First-principles data

At the r2SCAN level, hcp Pt (space group P63/mmc) shows a near-Fermi-level density of states (DOS, window half-width ≈ 0.2 eV) of 1.733 states/eV per atom and an energy relative to fcc of 57.90 meV/atom.
According to PBEsol, BiC₂GaSc₆ (space group No. 123) (uniaxial strain ∥ [001]: +1%) has a near-Fermi-level density of states (DOS, window half-width ≈ 0.2 eV) of 0.504 states/eV per atom, a strain energy per atom of 1.177 meV/atom and a uniaxial tensile stress (negative in compression) of 2.167 GPa.
According to PBE, O₆Sc₃Y (space group No. 146) has a cell volume per atom of 12.5 A^3/atom.
At the PBEsol level, CoCuSi₂ (space group No. 26) ((001) biaxial strain, ε∥ = +2%, ε⊥ = 0) shows a near-Fermi-level density of states (DOS, window half-width ≈ 0.2 eV) of 0.324 states/eV per atom, a strain energy per atom of 10.52 meV/atom and a half-trace of the in-plane stress tensor (compression negative) of 6.402 GPa.
According to PBEsol, Ir2Ag2AlAs (space group P4mm) has a formation enthalpy of -0.15 eV per atom.
According to LDA, LaNaO₆Zr₂ (space group No. 225) has a formation enthalpy of -3.36 eV per atom.
According to PET-OMat-S (machine-learned potential), O₉Pb₃Ti₂Zr (space group No. 25) (+1.6% (001) biaxial strain) has a strain energy per atom of 2.149 meV/atom and a half-trace of the in-plane stress tensor (compression negative) of 1.575 GPa.
At the RPBE level, AgScSe₂ (space group No. 141) (uniaxial strain ∥ [110]: -2%) shows a calculated bandgap energy of 0.33 eV.
According to r2SCAN, α-OPb has a harmonic average of the effective mass of holes over crystal directions of 2.749 mₑ.
According to PBE, Ge₂Si₂TiZr (space group No. 22) (-1.5% (001) biaxial strain) has a lattice constant a of 4.994 angstrom, a lattice parameter b of 8.556 angstrom, a lattice constant c of 8.979 angstrom, a crystal density of 5.896 g/cm^3, an average nearest-neighbor distance ⟨dNN⟩ of 2.655 angstrom and a d_min(Si–first shell) of 2.643 angstrom.
At the MACE-MPA-0 (machine-learned potential) level, rock salt BrCs (space group No. 225) (-4.5% (001) biaxial strain) shows a cell volume per atom of 45.9 A^3/atom.
At the MACE-MPA-0+D3(BJ) (machine-learned potential) level, Ga3AlAs4 (space group P3m1) (-0.75% uniaxial strain along [0001]) shows a cell volume per atom of 22.8 A^3/atom.